DFT results

At the r2SCAN ΔSCF level, an O atom (neighbours Ga at 1.84 Å (which has 4 O), Zn at 2.05 Å (4 O), Zn at 2.14 Å (4 O), Zn at 2.21 Å (5 O)) in amorphous InGaZnO4 of low density (5.53 g/cm³) (defect-free, quenched sample 5) (remark: not checked against measurements; a learned potential made the glass) shows an O 1s core-level binding energy shift relative to the O average in the defect-free film of -0.05 eV.